Simulation summary

compound  symmetry  theory  interband imaginary permittivity ε″ at 0.5 eV  interband imaginary permittivity ε″ at 0.75 eV  interband imaginary permittivity ε″ at 1 eV  interband imaginary permittivity ε″ at 1.25 eV  interband imaginary permittivity ε″ at 1.5 eV  interband imaginary permittivity ε″ at 2 eV
La2Cu2Ag3  C2/m, monoclinic  DFT (r2SCAN)  64  42  30  27  26  16